Simulation summary

We ran HSE06 on monoclinic ordered Mg0.75Zn0.25Se0.75Te0.25 in Pm and found that its theoretical band gap is 2.83 eV. When D022 VAl3 (+1% biaxial strain in the (110) plane, other dimensions held) is calculated with r²SCAN, the theoretical band gap is 0.00 eV. When MnAl in P4/mmm (at 5 GPa) is calculated with r²SCAN, the theoretical band gap is 0.00 eV. When tetragonal Sn4C5 in I4/m is calculated with HSE06, the theoretical band gap is 0.00 eV. We ran HSE06 on monoclinic Cu2ZrSe3 in C2/m and found that its theoretical band gap is 1.22 eV. When monoclinic ZnAl2SiN4 in Pm is calculated with HSE06, the theoretical band gap is 3.91 eV. We ran HSE06+D3(BJ) on Y2H2SeS3 in Pm (-1.5% uniaxial strain along [010]) and found that its theoretical band gap is 2.66 eV. We ran PBEsol on FrCsPb2F6 in Fm-3m (-2.4% biaxial strain in the (111) plane, other dimensions held) and found that its theoretical band gap is 2.37 eV. We ran r²SCAN on Hf3ZrO8 in Pm and found that its theoretical band gap is 3.81 eV. When orthorhombic Hf2Nb2CN3 in Pmmm (on the lattice of Hf2Zr2CN3) is calculated with OFR2, the theoretical band gap is 0.00 eV. When BiSb3Se4Te2 in Cm is calculated with HSE06+D3(BJ), the theoretical band gap is 0.41 eV. We ran PBEsol on zinc-blende CdSe (+1.5% biaxial strain in the (111) plane) and found that its theoretical band gap is 0.38 eV. In the lab, unstrained CdSe (zincblende, F-43m) shows a band gap of 1.7 eV (300 K). We ran r2SCAN+rVV10 on tetragonal ordered Si0.5Ge0.25Sn0.25 in P-4m2 and found that its theoretical band gap is 0.39 eV. We ran HSE06 on CaLiLuIn in F-43m and found that its theoretical band gap is 0.00 eV. We ran WC on monoclinic ordered Sn0.25Ge0.75S2 in C2 and found that its theoretical band gap is 2.16 eV. We ran AM05 on trigonal Zr2TaSiC4 in P3m1 (+3% biaxial strain in the (11-20) plane) and found that its theoretical band gap is 0.00 eV. We ran r2SCAN+D3(BJ) on monoclinic Bi2SeSTe in Cm and found that its theoretical band gap is 1.23 eV. When orthorhombic V6Mo3ZnW2 in Immm is calculated with HSE03, the theoretical band gap is 0.00 eV. When triclinic Pb2AuI7 in P-1 is calculated with r²SCAN, the theoretical band gap is 1.17 eV. We ran r²SCAN on monoclinic HfO2 in P21/c (+4.5% shear strain between [100] and [010]) and found that its theoretical band gap is 4.59 eV. Experiment gives unstrained HfO2 (monoclinic, P21/c) a band gap of 5.8 eV. When hexagonal ordered Ba0.5Ca0.5As in P-6m2 (-2% uniaxial strain along [1-100]) is calculated with HSEsol+SOC, the theoretical band gap is 0.34 eV. We ran HSE06 on orthorhombic BaRaSe2 in Pmmn (2 + 2 superlattice) and found that its theoretical band gap is 2.93 eV. When NbS2 in R-3m is calculated with TASK, the theoretical band gap is 0.00 eV. When NbS2 (2H, P63/mmc) is measured, the band gap is 0 eV (a metal, no gap). When tetragonal ordered ThNI0.75Br0.25 in I4mm is calculated with ωB97X, the theoretical band gap is 8.73 eV.